crystal & theory & remark & Ti vacancy formation energy [eV] \\
\hline
Ti diffusing along the (11$\bar{2}$1) grain boundary with symmetric tilt about [1$\bar{1}$00] in hexagonal close-packed Ti & r2SCAN & this method missed its lab check & 1.74 \\